First-principles data

rev-vdW-DF2 run on the reaction Mo((CH3)3CN)2(N(CH3)2)2* → Mo((CH3)3CN)2(CH3NCH2)(N(CH3)2)* + H* on Mo(321) precovered with 3.0 N(CH3)2 per nm², 1.67 nm² cell (remark: this method missed its lab check on clean surfaces' barriers; the program warned about an electronic state; an adsorbed state may be short-lived; further bonds break past the saddle) finished: forward barrier Ea,fwd, referenced to the adsorbed reactant = 1.02 eV
RPBE//rev-vdW-DF2 run on reaction Ni(CH3N(CH3)CH2C(CH3)O)(dmap)* → Ni(dmap)* + CH3N(CH3)CH2C(CH3)O* on Ni/Si-terminated NiSi(010) (axes b < a < c), dmap: 1-dimethylamino-2-propoxide (remark: the saddle has no imaginary mode on a rigid slab; the surface itself rearranges; may include a sideways shift of the top layer, which this method favours; an earlier saddle may be higher; the top lies below the separated reactants or products) finished: forward barrier Ea,fwd, referenced to the adsorbed reactant = -0.07 eV
r2SCAN+rVV10//rev-vdW-DF2 run on CH3CH2OH* → CH3CHOH* + H* on Ir(111) already carrying 2.9 × 10¹⁴ CH2CHCH2/cm², cell cross-section 1.03 nm^2 (remark: the same calculation in rev-vdW-DF2 missed its lab check on clean surfaces' barriers) finished: forward barrier Ea,fwd, referenced to the adsorbed reactant = 0.84 eV, activation barrier for the back reaction starting from separately adsorbed products = 1.30 eV
RPBE//rev-vdW-DF2 run on the reaction WO(C2H5)F3* → WO(C2H4)F3* + H* on W(110) finished: forward barrier Ea,fwd, referenced to the adsorbed reactant = 0.80 eV